B3LYP-D4/C-PCM run on fourth intermediate in the aqueous cleavage of the Si-N bond of SiF3-NHSi(CH3)3 (a cluster model of SiCN) by water (helped by H3PO4), 3 further explicit waters, etchant at 1 mol/L, associative path; at this point: adduct finished: Si-N distance (bond to the leaving group) = 1.831 Å, Si-O distance (new bond) = 1.653 Å, angle between the new bond and the bond to the leaving group = 119 degrees
PBEsol run on Cu (copper) [#225], atomic I_ads on the (111) face, I* on the fcc site in the middle of the terrace (CN = 3 to terrace Cu), one adsorbate per 7.6 Å step length, non-reconstructed (332) vicinal slab, 11.7 Å terraces, close-packed B-step with a triangular microfacet (remark: converged only to about 0.04 eV) finished: change in the work function from the clean surface's = -0.16 eV